{"compound": "In4Ga4P5As3", "space_group": "Cm", "system": "+0.8% uniaxial strain along [010]", "method": "DFT-PBE", "remark": "doubtful: the gap is so narrow that the bands may be inverted", "electron band mass [m_e]": 0.03}